Calculated properties

At the PBEsol level, a (10-10)-oriented CeInPt surface (P-62m, No. 189) (6.5 Å thick film) shows a surface energy σ of 1.47 J/m^2.
According to PBEsol, Cu3OS4Sr2 (Imm2, No. 44) has a volume per atom of 18.0 Å3/atom.
At the PET-MAD-S 1.6 (machine-learned potential) level, C7Mo3W4 (P-6m2, No. 187) shows a ΔEf of -0.21 eV atom⁻¹.
According to PBEsol, a (11-20)-oriented MoNbW4 surface (P3m1, No. 156) (6.7 Å thick film) has a WF of 4.82 eV.